First-principles data

Within HISS, the point defect Ta_i in 4H-carborundum (spin state with total moment 1 μB for defect charge 0 and 0 μB for defect charge -1) (remark: such values missed their lab check) is found to have a vertical PL energy, conduction band electron captured by the defect at q = 0 of 0.06 eV, a vertical defect-to-conduction-band transition energy, initial charge -1 of 0.94 eV, a vertical emission energy for radiative hole capture at charge state -1 of 2.74 eV and a Franck-Condon photoionization energy for hole release from charge 0 of 3.62 eV.

Within HSE06, N on Al's site in wurtzite AlN in P63mc (net spin 1 μB at charge +1 and 0 μB at charge 0) (remark: such energies were too low in their lab check) is found to have a vertical PL energy, conduction band electron captured by the defect at q = +1 of 2.43 eV, a vertical defect-to-conduction-band transition energy, initial charge 0 of 4.87 eV, a vertical emission energy for radiative hole capture at charge state 0 of 0.73 eV and a Franck-Condon photoionization energy for hole release from charge +1 of 3.16 eV.

The point defect Rh_Hf in baddeleyite-type hafnium dioxide (spin state with total moment 3 μB for defect charge +2 and 2 μB for defect charge +1) was studied in DD-r²SCAN (remark: the same atoms are lower as another defect; the spin is unsure; a lower electronic state was found; such values missed their lab check), where its vertical PL energy, conduction band electron captured by the defect at q = +2 equals 4.53 eV.

Within HSE06, the point defect Te_O in monoclinic zirconium oxide in P21/c (O site with Zr coordination number 3 and average bond distance 2.09 Å, supercell moment 0 μB for charge +8, 1 μB for charge +7) (remark: it has rearranged away from the named sites; one charge is never the lowest (negative U); an unsure charge correction; such energies were too low in their lab check) is found to have a vertical PL energy, conduction band electron captured by the defect at q = +8 of 1.32 eV.

Within HSE06, the point defect Sb_C in carbon in Fd-3m (spin state with total moment 0 μB for defect charge +1 and 1 μB for defect charge 0) (remark: such energies were too low in their lab check) is found to have a vertical PL energy, conduction band electron captured by the defect at q = +1 of 0.07 eV, a vertical defect-to-conduction-band transition energy, initial charge 0 of 0.39 eV, a vertical emission energy for radiative hole capture at charge state 0 of 4.90 eV and a Franck-Condon photoionization energy for hole release from charge +1 of 5.23 eV.

Within HISS, a vacancy of O in Si2N2O in Cmc21 (net spin 0 μB at charge +2 and 1 μB at charge +1) (remark: one charge is never the lowest (negative U); such values missed their lab check) is found to have a vertical PL energy, conduction band electron captured by the defect at q = +2 of 2.79 eV, a vertical defect-to-conduction-band transition energy, initial charge +1 of 7.33 eV, a vertical emission energy for radiative hole capture at charge state +1 of 0.10 eV and a Franck-Condon photoionization energy for hole release from charge +2 of 4.64 eV.

Within r²SCAN, the point defect Ir_Si in quartz (silicon dioxide) in P3221 (spin state with total moment 1 μB for defect charge +2 and 0 μB for defect charge +1) (remark: one charge would lose its carrier to a band; such energies were too low in their lab check) is found to have a vertical PL energy, conduction band electron captured by the defect at q = +2 of 5.89 eV and a Franck-Condon photoionization energy for hole release from charge +2 of 0.72 eV.

Within HISS, a vacancy of Ge in diamond-cubic Ge in Fd-3m (net spin 2 μB at charge -2 and 1 μB at charge -3) (remark: the spin is unsure; such values missed their lab check) is found to have a vertical PL energy, conduction band electron captured by the defect at q = -2 of 0.16 eV, a vertical defect-to-conduction-band transition energy, initial charge -3 of 0.36 eV, a vertical emission energy for radiative hole capture at charge state -3 of 0.70 eV and a Franck-Condon photoionization energy for hole release from charge -2 of 0.90 eV.